{"compound": "NV⁻ in diamond at (−0.25, −0.25, 0)% strain", "method": "VASP (PBE, k-mesh)", "radiative decay time [ns]": 37.5, "z component of the Stark dipole [D]": 2.60}
{"compound": "C_B(0,0)–C_N(-1,-2) defect pair in hBN under (+2, +2)% strain", "method": "r²SCAN ΔSCF energy and orbital transition dipole, with a fixed refractive index", "radiative decay time [ns]": 15.6}